Computed values

LaRh2P (Cmcm, #63) | DFT (r2SCAN) | interband part of Im ε(ω) at a photon energy of 0.5 eV 37 | interband part of Im ε(ω) at a photon energy of 0.75 eV 34 | interband part of Im ε(ω) at a photon energy of 1 eV 30 | interband part of Im ε(ω) at a photon energy of 1.25 eV 24 | interband part of Im ε(ω) at a photon energy of 1.5 eV 24 | interband part of Im ε(ω) at a photon energy of 2 eV 16
Ca3Ag7Al2 (R-3m, #166) | DFT (r2SCAN) | interband part of Im ε(ω) at a photon energy of 3 eV 3.0 | interband part of Im ε(ω) at a photon energy of 5 eV 5.3
Nb2CTeSe (P3m1, #156) | r²SCAN+rVV10 | interband part of Im ε(ω) at a photon energy of 3 eV 17 | interband part of Im ε(ω) at a photon energy of 5 eV 9.8
Tl3RhO6 (R-3) | DFT (r2SCAN) | interband part of Im ε(ω) at a photon energy of 3 eV 5.4 | interband part of Im ε(ω) at a photon energy of 5 eV 4.5
Sr2CaN (Immm, #71) | r²SCAN+rVV10 | interband part of Im ε(ω) at a photon energy of 3 eV 4.2 | interband part of Im ε(ω) at a photon energy of 5 eV 2.5
Ba3ZrRu2O9 (P63/mmc, #194) | DFT (r2SCAN) | interband part of Im ε(ω) at a photon energy of 0.5 eV 4.4 | interband part of Im ε(ω) at a photon energy of 0.75 eV 1.7 | interband part of Im ε(ω) at a photon energy of 1 eV 4.1 | interband part of Im ε(ω) at a photon energy of 1.25 eV 3.1 | interband part of Im ε(ω) at a photon energy of 1.5 eV 2.4 | interband part of Im ε(ω) at a photon energy of 2 eV 5.1
Ca2YPt2 (P4/mbm, #127) | DFT (r2SCAN) | interband part of Im ε(ω) at a photon energy of 3 eV 9.3 | interband part of Im ε(ω) at a photon energy of 5 eV 6.2
TiMnFeGa (F-43m, #216) | DFT (r2SCAN) | interband part of Im ε(ω) at a photon energy of 3 eV 17 | interband part of Im ε(ω) at a photon energy of 5 eV 10
La3Pt2Ga3 (P-62m, #189) | DFT (r2SCAN) | interband part of Im ε(ω) at a photon energy of 3 eV 9.1 | interband part of Im ε(ω) at a photon energy of 5 eV 7.6
La2RuCu (P21/m, #11) | DFT (r2SCAN) | interband part of Im ε(ω) at a photon energy of 0.5 eV 49 | interband part of Im ε(ω) at a photon energy of 0.75 eV 35 | interband part of Im ε(ω) at a photon energy of 1 eV 33 | interband part of Im ε(ω) at a photon energy of 1.25 eV 32 | interband part of Im ε(ω) at a photon energy of 1.5 eV 31 | interband part of Im ε(ω) at a photon energy of 2 eV 28
Rh2CrAl (P4/mmm, #123) | DFT (r2SCAN) | interband part of Im ε(ω) at a photon energy of 3 eV 15 | interband part of Im ε(ω) at a photon energy of 5 eV 8.2
BaPd3In5 (Cmcm, #63) | DFT (r2SCAN) | interband part of Im ε(ω) at a photon energy of 3 eV 9.6 | interband part of Im ε(ω) at a photon energy of 5 eV 5.0
Sc4MgAg3 (Pmmm, #47) | DFT (r2SCAN) | interband part of Im ε(ω) at a photon energy of 3 eV 8.1 | interband part of Im ε(ω) at a photon energy of 5 eV 6.1
Pd8Ga2Ge (C2/m) | DFT (r2SCAN) | interband part of Im ε(ω) at a photon energy of 0.5 eV 105 | interband part of Im ε(ω) at a photon energy of 0.75 eV 42 | interband part of Im ε(ω) at a photon energy of 1 eV 28 | interband part of Im ε(ω) at a photon energy of 1.25 eV 25 | interband part of Im ε(ω) at a photon energy of 1.5 eV 23 | interband part of Im ε(ω) at a photon energy of 2 eV 18
La3Sc (I4/mmm, #139) | DFT (r2SCAN) | interband part of Im ε(ω) at a photon energy of 0.5 eV 122 | interband part of Im ε(ω) at a photon energy of 0.75 eV 78 | interband part of Im ε(ω) at a photon energy of 1 eV 53 | interband part of Im ε(ω) at a photon energy of 1.25 eV 39 | interband part of Im ε(ω) at a photon energy of 1.5 eV 33 | interband part of Im ε(ω) at a photon energy of 2 eV 21
Ni4AlGe (Pmc21, #26) | DFT (r2SCAN) | interband part of Im ε(ω) at a photon energy of 0.5 eV 104 | interband part of Im ε(ω) at a photon energy of 0.75 eV 77 | interband part of Im ε(ω) at a photon energy of 1 eV 47 | interband part of Im ε(ω) at a photon energy of 1.25 eV 31 | interband part of Im ε(ω) at a photon energy of 1.5 eV 25 | interband part of Im ε(ω) at a photon energy of 2 eV 17
SrAu4Ga2Al (R-3m, #166) | DFT (r2SCAN) | interband part of Im ε(ω) at a photon energy of 0.5 eV 50 | interband part of Im ε(ω) at a photon energy of 0.75 eV 66 | interband part of Im ε(ω) at a photon energy of 1 eV 55 | interband part of Im ε(ω) at a photon energy of 1.25 eV 30 | interband part of Im ε(ω) at a photon energy of 1.5 eV 23 | interband part of Im ε(ω) at a photon energy of 2 eV 22
BaNi3Ag2 (P6/mmm, #191) | DFT (r2SCAN) | interband part of Im ε(ω) at a photon energy of 3 eV 11 | interband part of Im ε(ω) at a photon energy of 5 eV 3.8
Y3SiSe2 (Immm, #71) | DFT (r2SCAN) | interband part of Im ε(ω) at a photon energy of 3 eV 7.5 | interband part of Im ε(ω) at a photon energy of 5 eV 7.0
La2Pt2Ga (C2/c, #15) | DFT (r2SCAN) | interband part of Im ε(ω) at a photon energy of 0.5 eV 74 | interband part of Im ε(ω) at a photon energy of 0.75 eV 52 | interband part of Im ε(ω) at a photon energy of 1 eV 40 | interband part of Im ε(ω) at a photon energy of 1.25 eV 35 | interband part of Im ε(ω) at a photon energy of 1.5 eV 28 | interband part of Im ε(ω) at a photon energy of 2 eV 18
RhPd2Sn2 (Cmc21) | DFT (r2SCAN) | interband part of Im ε(ω) at a photon energy of 0.5 eV 72 | interband part of Im ε(ω) at a photon energy of 0.75 eV 43 | interband part of Im ε(ω) at a photon energy of 1 eV 23 | interband part of Im ε(ω) at a photon energy of 1.25 eV 22 | interband part of Im ε(ω) at a photon energy of 1.5 eV 24 | interband part of Im ε(ω) at a photon energy of 2 eV 19
Ta4GeSiC2 (P-6m2) | DFT (r2SCAN) | interband part of Im ε(ω) at a photon energy of 3 eV 18 | interband part of Im ε(ω) at a photon energy of 5 eV 11
TaNb2Au (Cmmm) | DFT (r2SCAN) | interband part of Im ε(ω) at a photon energy of 3 eV 16 | interband part of Im ε(ω) at a photon energy of 5 eV 13
HfTiMoAl (F-43m, #216) | DFT (r2SCAN) | interband part of Im ε(ω) at a photon energy of 3 eV 21 | interband part of Im ε(ω) at a photon energy of 5 eV 9.3